{"formula": "Mn₄InGaC₂", "sg": "P6̄m2", "xc": "r2SCAN", "elastic constant (C11) [GPa]": 263, "elastic constant (C12) [GPa]": 75.7, "elastic constant (C13) [GPa]": 96.5, "elastic constant (C33) [GPa]": 259, "elastic constant (C44) [GPa]": 87.9}